Computed values

[r2SCAN-D4//ωB97X-D3(BJ)] the gas-phase dissociation Ru(CO)4(PF3) → Ru(CO)3(PF3) + CO (remark: not checked against measurements): dissociation energy at 0 K = 1.63 eV